formula, space group, case, functional, remark, result
h-BN, No. 194, "vacancy–H defect pair (V_B–H_i), at the measured lattice, charge -2, C1 symmetry, local vibrational mode: the only one, mainly a stretch of N-H", DFT (r2SCAN), the structure may be metastable in r2SCAN, KE(defect H)/KE(mode) 0.92; fractional contribution to the kinetic energy of the mode from one nitrogen atom located 1.06 Å from the defect hydrogen 0.07; angle between the c axis and the displacement of the defect H atom 87 deg
amorphous In-Ga-Zn oxide (In:Ga:Zn = 1:3:6), -, "O atom (neighbours Ga at 1.79 Å (which has 3 O), Zn at 1.91 Å (4 O), Zn at 1.94 Å (4 O); 3.23 Å from the defect) at an O vacancy (charge +1; the missing O was bonded to 1 Ga and 2 Zn; nearest metals Ga at 1.6 Å, Zn at 1.7 Å, Zn at 2.6 Å, Ga at 3.0 Å and Zn at 3.7 Å)", HSE06 on r2SCAN geometries, not checked against measurements; a learned potential made the glass; this form is never the stable one in HSE06, oxygen-17 isotropic hyperfine coupling (HFC) -19.3 MHz; principal value of A(¹⁷O) with the smallest magnitude -6.5 MHz; principal ¹⁷O hyperfine coupling constant of intermediate magnitude -7.0 MHz; ¹⁷O hyperfine coupling A_zz (largest-magnitude principal value) -44.6 MHz